Simulation summary

CoMg₃NiV(110) [F4̄3m] by r2SCAN meta-GGA → surface energy 1.63 J/m²